Simulation summary

r²SCAN gives hexagonal Ru3Zn (No. 187) (+1% (10-10) biaxial strain) a density of electronic states g(E) within roughly 0.2 eV on either side of the Fermi level of 0.567 states/eV per atom, an average Fermi velocity of 5.155 10⁵ m/s, a strain energy of 4.330 meV/atom and a mean in-plane stress σ_∥ (positive = tensile) of 4.970 GPa.

PBEsol gives Fe2Pt3 (I4/mmm) a density of electronic states g(E) within roughly 0.2 eV on either side of the Fermi level of 0.711 states/eV per atom, an electron spin polarization in an energy window around E_F of -24.99 % and a largest atomic spin magnetic moment of 2.952 Bohr magnetons.

HSE06 gives hexagonal HfMoNi6 (No. 187) a density of electronic states g(E) within roughly 0.2 eV on either side of the Fermi level of 0.291 states/eV per atom, a G_H of 97.58 GPa, a Young's modulus E in the Hill approximation of 255.3 GPa, an elastic stiffness coefficient c11 of 385.1 GPa, an elastic stiffness coefficient c12 of 155.3 GPa and an elastic stiffness coefficient c13 of 131.8 GPa.

r²SCAN gives CrCo2Al (Fm-3m) (+1% biaxial strain in the (001) plane) a density of electronic states g(E) within roughly 0.2 eV on either side of the Fermi level of 0.632 states/eV per atom, an average Fermi velocity of 2.036 10⁵ m/s, an electron spin polarization in an energy window around E_F of 90.18 %, a largest atomic spin magnetic moment of 1.589 Bohr magnetons, a strain energy of 2.035 meV/atom and a mean in-plane stress σ_∥ (positive = tensile) of 2.790 GPa.

r²SCAN predicts that trigonal CGe3Sn2 (No. 156) (+2.4% (10-10) biaxial strain) has a density of electronic states g(E) within roughly 0.2 eV on either side of the Fermi level of 0.103 states/eV per atom, a strain energy of 11.87 meV/atom and a mean in-plane stress σ_∥ (positive = tensile) of 3.434 GPa.

PBEsol predicts that hexagonal Ni5Pt (No. 187) has a density of electronic states g(E) within roughly 0.2 eV on either side of the Fermi level of 2.002 states/eV per atom, an electron spin polarization in an energy window around E_F of -81.63 % and a largest atomic spin magnetic moment of 0.728 Bohr magnetons.

LDA gives tetragonal NiPd2Ti (No. 123) a density of electronic states g(E) within roughly 0.2 eV on either side of the Fermi level of 0.488 states/eV per atom and an average Fermi velocity of 2.150 10⁵ m/s.

SOGGA11 predicts that tetragonal AsCu4 (No. 87) ([110] axis strained uniaxially by +1.2%) has a density of electronic states g(E) within roughly 0.2 eV on either side of the Fermi level of 0.332 states/eV per atom, a strain energy of 0.420 meV/atom and an axial stress under uniaxial loading (tensile positive) of 0.843 GPa.